First-principles data

## Rh2Te3 (space group R-3c)
r²SCAN results
net spin moment: 0.00 Bohr magnetons per atom

## In8Ga3N11 (space group P21)
r²SCAN results
calculated min. direct gap: 0.49 eV

## RuP (space group P-1)
r²SCAN results
bulk modulus B0: 219 GPa

## trigonal Hf10Ge7 (space group P-31m, trigonal), (2-1-11)-oriented surface
r²SCAN results
surface energy: 1.81 J m-2

## monoclinic Y2Ba2Si2O9 (space group P21/c, monoclinic)
r²SCAN results
formation energy: -3.44 eV atom⁻¹

## Nb2RePtB5 (space group P-3m1)
r²SCAN results
net spin moment: 0.00 Bohr magnetons per atom

## CuGe (space group P213), (100) surface
r²SCAN results
remark: perhaps lowered by a distortion
surface energy: 0.20 J m-2

## monoclinic Zr4Mg3N7 (space group C2/m, monoclinic), (20-3)-oriented surface
r²SCAN results
work function φ: 2.42 eV